Simulation summary

At the r²SCAN+rVV10 level, KMoON (space group P63mc) shows an EFG asymmetry parameter η at K of 0.00 and a magnitude of e²qQ/h for ³⁹K of 12.07 MHz.
According to r²SCAN+rVV10, K2TiH6 (space group P-62m) has an EFG asymmetry parameter η at K of 0.00 and a magnitude of e²qQ/h for ³⁹K of 5.01 MHz.